| Compound | System | Method | Remark | Excess specific resistance relative to the clean boundary [fΩ m²] | Resistance-area product [fΩ m²] | Average electron reflection coefficient, incident from the (1 -4 1) grain [%] | Average electron reflection coefficient, incident from the (-11 -4 5) grain [%] | Areal Landauer conductance [×10¹⁵ S/m²] |
|---|---|---|---|---|---|---|---|---|
| Mo bicrystal (bcc) with O interstitial at its asymmetric Σ27 (1 -4 1)/(-11 -4 5) boundary, 35.4° | site ranked 83 of 87 by stability with a machine-learned interatomic potential (1 = most stable), 0.79 solute atoms/nm² | PBEsol + Landauer transport | the same calculation in r2SCAN missed its lab check on pure metals' clean boundaries; it moved off that site as it relaxed | 0.040 | 0.949 | 54.8 | 54.1 | 0.5738 |